[hybrid DFT (HSE06)] MgNi2Ge2 (P-3m1): enthalpy of formation = -0.3 eV atom⁻¹
[DFT (r2SCAN)] hexagonal BiMgK (P63/mmc, hexagonal): enthalpy of formation = -0.5 eV atom⁻¹
[r2SCAN+U] LiMg7GeV15O32 (P1): enthalpy of formation = -2.6 eV atom⁻¹
[DFT (r2SCAN)] GaAl (P4/nmm): enthalpy of formation = 0.1 eV atom⁻¹
[r2SCAN+rVV10] trigonal Sc5GeNb18S36 (P312, trigonal): enthalpy of formation = -1.5 eV atom⁻¹
[r2SCAN+rVV10] trigonal Al2OTe2 (P-3m1, trigonal): enthalpy of formation = -1.3 eV atom⁻¹
[r2SCAN+rVV10] tetragonal LaSbTe (P4/nmm, tetragonal): enthalpy of formation = -1.5 eV atom⁻¹
[DFT (r2SCAN)] monoclinic Hf5AlLa3Se3S10 (C2/m, monoclinic): enthalpy of formation = -1.9 eV atom⁻¹
[DFT (r2SCAN)] TiAg2Au (P2/m): enthalpy of formation = -0.2 eV atom⁻¹
[vdW-DF3-opt2] rhombohedral AlBiO3 (R-3, rhombohedral): enthalpy of formation = -2.2 eV atom⁻¹
[PBE0] monoclinic TcLi47O23N (Pm, monoclinic): enthalpy of formation = -1.7 eV atom⁻¹
[r2SCANh] monoclinic Cd8Cu16GeSi8Te7S24 (Cm, monoclinic): enthalpy of formation = -0.5 eV atom⁻¹
[DFT (r2SCAN)] ZrAg3 (I4/mmm): enthalpy of formation = 0.0 eV atom⁻¹
[r2SCAN+rVV10] orthorhombic LiSbSeS (Pnma, orthorhombic): enthalpy of formation = -0.7 eV atom⁻¹
[DFT (r2SCAN)] rhombohedral BiRbTe2 (R-3m, rhombohedral): enthalpy of formation = -0.7 eV atom⁻¹
[DFT (r2SCAN)] orthorhombic IrCa3N (Pnma, orthorhombic): enthalpy of formation = -0.5 eV atom⁻¹
[DFT (r2SCAN)] cubic Nb2Ti7N9 (Fm-3m, cubic): enthalpy of formation = -1.8 eV atom⁻¹
[DFT (r2SCAN)] Pd3Bi2S2 (I213): enthalpy of formation = -0.4 eV atom⁻¹
[r2SCANh] triclinic BeZn4Ca15O20 (P1, triclinic): enthalpy of formation = -2.8 eV atom⁻¹
[DFT (r2SCAN)] monoclinic Pd2LaBa (P21/m, monoclinic): enthalpy of formation = -0.7 eV atom⁻¹
[DFT (r2SCAN)] rhombohedral SnCa6Te7F42 (R3, rhombohedral): enthalpy of formation = -2.8 eV atom⁻¹
[optB86b-vdW] tetragonal Zr3Te2 (I4/mmm, tetragonal): enthalpy of formation = -0.7 eV atom⁻¹
[HSEsol] cubic ZnRa2TeO6 (Fm-3m, cubic): enthalpy of formation = -2.0 eV atom⁻¹
[r2SCAN+rVV10] Li2ZnGaAlS5 (P21): enthalpy of formation = -1.3 eV atom⁻¹